crystal; symmetry; case; functional; remark; result
clean Cu(111) surface; -; "tetrakis(dimethylamido)hafnium adsorbed on a full inhibitor layer of benzenethiol (bound by PhSH → C6H5S* + ½ H2; 5.4 per nm²), 1.48 nm² cell, gas at 10 Pa"; transition-state theory on optB88-vdW//r2SCAN+rVV10; "not checked against measurements; with estimated vibrations"; log10(θ) at adsorption-desorption equilibrium for the intact molecule, 250 °C, reactions ignored -7.5
zirconium disilicide; Cmcm; Oᵢ; r²SCAN; -; "ΔV_rel, 216-site supercell 13.3 Å³; shortest defect–Si distance 1.63 Å; Bader charge on the O point-defect atom -1.59 e"
aqueous cleavage of the Si-Si bond of SiH(OSiH3)(SiH3)-SiH3 (a cluster model of silicon's native oxide) by water; -; 3 further explicit waters, in pure water, associative path; ωB97M-V/SMD//B3LYP-D4; this method missed its lab check; Eel(product complex) − Eel(separated reactants) -122.4 kJ mol⁻¹
CaCu5; P6/mmm; -; HSE06; not checked against measurements; "combined area of the spin-up and spin-down Fermi surfaces 31.8 Å⁻²; ⟨vF⟩ 10.7 ×10⁵ m/s; DOS at EF 0.287 states/(eV atom)"
amorphous SiO2 with 4.1 OH per nm²; -; inhibitor layer of hexanethiol (bound by HexSH + OH* → C6H13S* + H2O), 1.45 nm² cell; optB88-vdW//r2SCAN+rVV10; "r2SCAN+rVV10 missed its lab check on layers' densities and losses; one patch of a glass that a learned potential made; the full layer is unfavourable at 200 °C and 100 Pa; the slab has a lower form; this layer may not form"; saturation packing density, limited by available sites or by a loss of over 0.7 eV in energy gain relative to the first molecule 3.4 molecules per nm²
aqueous cleavage of the Si-O bond of Si(CH3)3-OSiH3 (a cluster model of a low-k organosilicate) by acetic acid; -; 3 further explicit waters, etchant at 1 mol/L, associative path; ωB97M-V/SMD//B3LYP-D4; this method missed its lab check; "gas-phase electronic contribution to ΔG‡ at 25 °C 89.9 kJ mol⁻¹; continuum solvation contribution to ΔG‡ at 25 °C -36.5 kJ mol⁻¹; ΔZPE‡ at 25 °C 7.0 kJ mol⁻¹; ΔH‡_thermal (25 °C, excl. ZPE) -1.3 kJ mol⁻¹; −TΔS contribution to ΔG‡ at 25 °C 56.2 kJ mol⁻¹"
B2H6 adsorbed on bare Ru(0001); -; coverage 0.99 per nm², reacted: split into B2H5 (on Ru) and H (on Ru), 2 B-H bonds opened; vdW-DF2; -; shortest adsorbate–surface B–Ru distance 2.26 Å
gas-phase ligand exchange between ScCl₃ and Al(CH₃)₃ to form Sc(CH₃)Cl₂ and Al(CH₃)₂Cl; -; -; collision-limit rate theory on PW6B95-D3(BJ)//ωB97X-D3(BJ); "not checked against measurements; no saddle was found, and the real rate may be far lower; the pair may be trapped as a complex"; "log10 rate constant (upper bound, cm3 molecule-1 s-1, 100 °C, high-P limit) -14.4; log10 rate constant (upper bound, cm3 molecule-1 s-1, 200 °C, high-P limit) -13.0; log10 rate constant (upper bound, cm3 molecule-1 s-1, 300 °C, high-P limit) -12.1; log10 rate constant (upper bound, cm3 molecule-1 s-1, 400 °C, high-P limit) -11.5"
amorphous oxide with a metal composition of In:Ga:Zn = 3:1:2; -; "O atom (of a hydroxyl; neighbours Zn at 2.08 Å (which has 5 O), In at 2.27 Å (6 O), In at 2.31 Å (4 O); H at 0.976 Å; 0.98 Å from the defect) at interstitial H (charge -1; as a hydroxyl; nearest metals Zn at 2.3 Å, In at 2.4 Å, In at 2.7 Å, In at 2.8 Å and In at 3.0 Å)"; LAK ΔSCF on r2SCAN geometries; "a learned potential made the glass; metals trap two of the electrons, and in HSE06 such forms are almost never as stable as charge +1; includes a lasting rearrangement of the glass; without the cell's charged background, about 0.2 eV higher per unit of positive charge"; O 1s chemical shift in binding energy, referenced to the average of all O sites in the defect-free film 1.94 eV
pristine β-Si₃N₄(0001); -; etch step CF3I(g) → CF2 (on 1 N) + F (on 1 Si) + I (on 1 Si) (CF3I breaking its C-I bond), 1.50 nm² cell; r2SCAN+rVV10; "the surface is metastable, as it has a lower form; charges from the smooth valence density"; "Bader effective charge of the reacting Si atom at the reaction's saddle point 2.90 e; Bader effective charge of the reacting N atom at the reaction's saddle point -2.02 e; Bader effective charge of the reacting C atom at the reaction's saddle point 2.10 e; Bader effective charge of the reacting I atom at the reaction's saddle point -0.29 e"
amorphous oxide with a metal composition of In:Ga:Zn = 5:1:3; -; "Zn atom (bonded to 4 O; 3.54 Å from the defect) at an O vacancy holding one H (charge -1; as H on metal; the missing O was bonded to 1 Ga and 2 Zn; nearest metals In at 1.6 Å, In at 1.8 Å, Zn at 1.9 Å, Zn at 3.5 Å and In at 3.6 Å)"; r²SCAN; "not checked against measurements; a learned potential made the glass; it may ionize in a larger cell; metals trap two of the electrons, and in HSE06 such forms are almost never as stable as charge +1; without the cell's charged background, about 0.2 eV higher per unit of positive charge; with the core hole its sign may differ"; "initial-state Zn 1s core-level shift (CLS) from the mean Zn binding energy in the defect-free film 0.14 eV; initial-state Zn 1s core-level binding energy shift relative to the same atom in the defect-free structure 0.03 eV"
amorphous InGaZnO₄ generated with a cooling rate of 270 K/ps; -; O atom (bonded to 2 In and 1 Zn at 1.90 to 2.10 Å), defect-free, quenched sample 5; r²SCAN; "such values missed their lab check; a learned potential made the glass; the sign means little, as η is near 1"; "C_Q (e²qQ/h) of ¹⁷O 5.69 MHz; electric-field-gradient (EFG) asymmetry η 0.95"
SiHMe3 adsorbed on Mo(110), with half a layer of O in threefold hollows (2×1); -; coverage 0.89 per nm², intact; r2SCAN+rVV10; at best metastable, as a reacted form is lower in r2SCAN+rVV10; "shortest adsorbate–surface H–Mo distance 1.99 Å; largest-magnitude change in Si-H bond length on adsorption (signed) 0.093 Å; largest-magnitude change in Si-C bond length on adsorption (signed) -0.016 Å"
In-Ga-O in the amorphous phase (In:Ga at. ratio 3:1); -; "hydroxyl's O at interstitial H (charge -1; with two electrons trapped on metals)"; LAK ΔSCF on r2SCAN geometries; "a learned potential made the glass; without the cell's charged background, about 0.2 eV higher per unit of positive charge; most sites may ionize in a larger cell; some sites aren't minima in HSE06; some sites include a lasting rearrangement of the glass; most sites are probably less stable than at charge +1"; "mean O 1s core-level binding-energy shift over 15 sites (relative to the O mean in the defect-free film) 1.15 eV; Eb(O 1s, lowest of 15 sites) − Eb(O 1s, defect-free film mean) 0.45 eV; O 1s chemical shift with respect to the average O 1s binding energy in the defect-free film, highest of 15 sites 2.09 eV; O 1s XPS binding-energy shift from the element's average in the defect-free film (mean over the 6 sites 2-fold coordinated by In) 0.91 eV; O 1s XPS binding-energy shift from the element's average in the defect-free film (mean over the 5 sites 3-fold coordinated by In) 1.16 eV"
hydroxylated m-ZrO₂(1̄11) slab carrying 4.5 bridging OH per nm²; -; (ethylcyclopentadienyl)(pyrrolyl)ruthenium adsorbed, 1.33 nm² cell; transition-state theory on optB88-vdW//r2SCAN+rVV10; not checked against measurements; "activation energy of non-dissociative desorption at 250 °C (Arrhenius) 1.58 eV; log10 of the first-order rate constant for molecular desorption in s⁻¹ at 150 °C -0.2; log10 of the first-order rate constant for molecular desorption in s⁻¹ at 250 °C 3.4; log10 of the first-order rate constant for molecular desorption in s⁻¹ at 350 °C 5.8; log10 of the first-order rate constant for molecular desorption in s⁻¹ at 450 °C 7.6"
anatase TiO2 with 1 Mg for Ti and 2 Ta for Ti in 16 formula units; -; lowest arrangement found, stress-free, space group P-4m2, the ideal anatase cell's axes a ≤ b, single domain at 0 K and fixed strain; LDA; the same calculation in r2SCAN+rVV10 missed its lab check; "ΔD/(ε0 ΔE) along b between E = ±1 MV/cm 50.2; electric-field-induced polarisation in the b direction under 1 MV/cm 4.36 μC cm⁻²; energy-storage density W at E = 1 MV/cm (E ∥ b) 2.17 J/cm³"
an O vacancy near the interface of amorphous SiO2 on amorphous InGaZnO4 (model 2); -; 1.7 Å into the amorphous SiO2 from interface 1, at a site bonded to 2 Si; HSE06; "one site in one model; a metastable level; a nearby site is lower; a lower state of another sort isn't counted; includes a wider rearrangement of the stack; not converged with the cell's size; this method missed its lab check; includes rebonding"; "charge transition level above the a-InGaZnO₄ VBM for +1 → +2, at the fixed geometry of the initial charge state 0.52 eV; E_rel (q: +1 → +2, after the vertical transition) 2.09 eV; 1D configuration coordinate offset ΔQ, charge states +2/+1 4.8 amu^½ Å"
Si/Ti-terminated TiSi(210) with one Ti atom 5.1 Å below the surface replaced by O; -; axes b < c < a, O relaxes off the site; BEEF-vdW on rescaled rev-vdW-DF2 geometries; the same calculation in rev-vdW-DF2 missed its lab check on pure metals; E_f(O_Ti) referenced to H₂O(g) − H₂(g) and solid Ti 3.50 eV
hydrogen interstitial defect in amorphous In-Ga-Zn oxide of metal composition In:Ga:Zn = 1:1:4; -; mean over sites; HSE06 (relaxed in HSE06) + transition-state theory with r2SCAN prefactors; "a learned potential made the glass; not checked against measurements; only 11 of 24 sites gave a value; in r2SCAN it would probably ionise first at some sites; a larger cell would probably lower r2SCAN's barrier at most sites"; "log10 of the hop rate (s⁻¹) for the lowest-barrier jump of metal-bound H to form a hydroxyl, charge state -1, 100 °C -1.4; log10 of the hop rate (s⁻¹) for the lowest-barrier jump of metal-bound H to form a hydroxyl, charge state -1, 250 °C 2.8; log10 of the hop rate (s⁻¹) for the lowest-barrier jump of metal-bound H to form a hydroxyl, charge state -1, 400 °C 5.2"
SiCH₃ on Co(0001); -; -; optB88-vdW//rev-vdW-DF2; the same calculation in rev-vdW-DF2 missed its lab check; formation energy relative to CH₄(g), SiH₄(g) and H₂(g) -0.83 eV
C; Fd-3m; N on C's site next to Si on C's site, charge +1, atom: Si with 1 N at 1.72 Å and 3 C at 1.72 Å, part of the defect; PBEsol ΔSCF on r2SCAN geometries; "such values missed their lab check; the frozen core may make Si's shifts 10 to 20% too large"; Si 2p core-level binding energy shift relative to substitutional Si on the C site in charge state 0 1.88 eV
Br-terminated Si(100)-(2×1), one Br per dimer atom; -; "etch step (*Si)SiBr3 + *Si-Br → *Si-*Si + SiBr4(g), where the two that stay were already bonded before the step (SiBr4 leaving, with a neighbour's Br; once the site has reacted with 2 HBr), 1.18 nm² cell"; HSE06-D3(BJ)//r2SCAN+rVV10 with a ωB97M-V cluster correction; "r2SCAN+rVV10 missed its lab check on desorption; includes the strain of a crowded layer"; "reaction energy including product desorption 0.96 eV; desorption energy of the volatile product 0.76 eV"
MnP-type NiSi; Pnma; Co migration by the vacancy mechanism, path: the lowest for long-range travel along one line, on Ni's site, paired with a vacancy of Ni; RPBE; "a rival form or path lies close; not checked against measurements"; "migration volume ΔVm = ∂Em/∂P 2.2 Å³; dE_m/dε for in-plane biaxial strain, (001) plane (ε > 0 in tension) -102 meV/%; slope of the hopping barrier versus tensile strain for uniaxial loading along [100] -38 meV/%"
hafnium mononitride; Fm3̄m; vacancy-assisted nickel migration, on N's site, paired with a vacancy of N, rich limits set by the pure elements or spontaneous vacancies, ignoring other compounds; optB86b-vdW on r2SCAN geometries; "the same calculation in r2SCAN missed its lab check; diffusion in real samples may be far faster"; "activation energy of diffusion with equilibrium vacancies, Hf-rich 3.03 eV; activation energy of diffusion with equilibrium vacancies, N-rich 4.69 eV"
reaction of Ge(OH)₃-Cl with F⁻ in water that breaks the Ge–Cl bond; -; 3 further explicit waters, etchant at 1 mol/L, associative path; LC-ωPBE-D3(BJ)/SMD//B3LYP-D4; this method missed its lab check; "Gibbs energy of activation at 25 °C taken as the largest increase from the reactants or any preceding minimum 30.6 kJ mol⁻¹; log10(k_Eyring/s⁻¹) per bond at 25 °C with 1 mol/L etchant 7.4"
zinc(II) sulfide; F4̄3m; full 60° dislocation, Burgers vector 1/2⟨110⟩, line along ⟨110⟩, glide plane (111), lowest core structure found, dipole array with cores 18 Å apart; r²SCAN; "not checked against measurements; a split core, whose energy depends on the cell; depends a little on where the elastic correction puts the line"; average dislocation core energy of the S-core and Zn-core dislocations, core cutoff radius b 0.469 eV/Å
aqueous [Ca(C4H4O6)(H2O)5]; -; "dodecahedral, singlet, ligand bound by 2 alcohol OH and 1 carboxyl O, protonated at coordinated alcohol O ×2; ligand, in any protonation state: L-tartrate"; ωB97M-V/SMD//B3LYP-D4 with 12 explicit outer waters; -; sum of IAO charges on the outer-shell water molecules 0.07 e
polar orthorhombic (Pca21) HfO₂ with Dy on 12.5% of the cation sites and compensating vacancies on 3.12% of the O sites; -; stress-free, one quasi-random Hf28Dy4O62 cell, uniform polarization reversal through the tetragonal structure; HSE06 on r2SCAN+rVV10 geometries; not checked against measurements; activation barrier for ferroelectric switching 39.0 meV per formula unit
Ir(111) surface with a 1/4 ML (2×2) oxygen overlayer in fcc hollow sites; -; Pt atom (bonded to 8 C) of intact adsorbed Pt(MeCp)Me3, coverage 0.98 per nm²; r2SCAN+rVV10; -; "shortest Pt–C bond length 2.05 Å; longest Pt–C bond 2.42 Å; height relative to the topmost heavy atom of the surface before adsorption 3.5 Å"
a free-standing (110) film of 6 cation layers cut from tetragonal (P42/nmc) Hf0.5Zr0.5O2; -; indexed on a 3.6 × 3.6 × 5.2 Å cell, Hf and Zr in alternate planes, with 2 × (O replaced by 2 F) on each face per 26 Å² cell; r2SCAN+rVV10; "not checked against measurements; it may have no barrier to the lower form; only metastable"; "interlayer separation Δz between cation planes 1 and 2 (plane 1 at the surface, two-face average) 2.671 Å; interlayer separation Δz between cation planes 2 and 3 (plane 1 at the surface, two-face average) 2.488 Å; interlayer separation Δz between cation planes 3 and 4 (plane 1 at the surface, two-face average) 2.540 Å"
gas-phase dissociation TiMe2 → TiMe + CH3; -; -; ωB97M-V//ωB97X-D3(BJ); not checked against measurements; ΔE_diss(0 K) 2.71 eV
N_i at the (131) twin boundary in TiSi₂ (C54); -; 2.74 solute atoms per nm², with a the shortest axis and c the longest; PBEsol + Landauer transport; "the same calculation in r2SCAN missed its lab check on pure metals' clean boundaries; may not be converged"; "added area-specific resistance vs. the undoped boundary 0.14 fΩ m²; area-normalized resistance 2.06 fΩ m²; mean reflection coefficient for electrons 56.2 %; Landauer G/A 0.2726 ×10¹⁵ S/m²"